compound  symmetry  case  functional  remark  result
LiO₆V₃  Cm, no. 8  -  DFT-r2SCAN  -  ΔEf -2.6 eV per atom
ScOs3B4  Pmmn  -  DFT-r2SCAN  -  net spin moment 0.0 μ_B/atom
Cu₅I₁₃Ti₂  P1, no. 1  -  r2SCAN+rVV10  -  crystal density 5.54 g/cm^3; decomposition energy (negative if stable) 32 meV per atom; cohesive energy Ec 2.96 eV per atom
B₃LaO₆  P2₁, no. 4  -  DFT-r2SCAN  -  ΔEf -3.0 eV per atom
Cu₃PS₃Se  Pmn2₁, no. 31  -  DFT-r2SCAN  -  high-frequency dielectric constant ε∞ (r2SCAN) 9.30
Co₁₉O₂₀  P1, no. 1  -  r2SCAN+U  -  cell volume per atom 12 Å^3/atom
LiMgPtSb  F-43m, no. 216  -  DFT-r2SCAN  -  crystal density 8.33 g/cm^3; cohesive energy Ec 3.37 eV per atom; electronic density of states at the Fermi level N(EF) 0.13 per eV per atom
Gd6TeO12  R-3  -  DFT-r2SCAN  -  net spin moment 0.0 μ_B/atom
Ta2OsB2  Cmmm  -  DFT-PBE  -  crystal density 15.93 g/cm^3; decomposition energy (negative if stable) 21 meV per atom; cohesive energy Ec 8.07 eV per atom; electronic density of states at the Fermi level N(EF) 0.58 per eV per atom
Sm2Ru2O7  Fd-3m  -  DFT-r2SCAN  4f moments left out; the magnetic order is undecided  maximum atomic magnetic moment μ_max 1.18 μ_B; saturation magnetic polarisation Js 0.00 T
BCNa  P6₃/mmc, no. 194  -  r2SCAN+rVV10  -  crystal density 2.70 g/cm^3; decomposition energy (negative if stable) 11 meV per atom; cohesive energy Ec 5.17 eV per atom
Cs₂FMnP  P4/nmm, no. 129  -  DFT-r2SCAN  -  maximum atomic magnetic moment μ_max 3.90 μ_B; saturation magnetic polarisation Js 0.00 T; E(lowest non-FM order) − E(FM) -431 meV per magnetic atom
BrCrO  Pmmn, no. 59  -  DFT-PBE  -  ΔEf -1.4 eV per atom
CuSb₂Y  P4/nmm, no. 129  no spin  DFT-r2SCAN  -  cell volume per atom 23 Å^3/atom
H₄O₂₀Si₉  I-4, no. 82  -  DFT-r2SCAN  -  high-frequency dielectric constant ε∞ (r2SCAN) 2.14
NaLaMgWO6  C2/m  -  DFT-HSE06  -  calculated direct gap Eg^dir 4.75 eV; crystal density 6.46 g/cm^3; decomposition energy (negative if stable) -7 meV per atom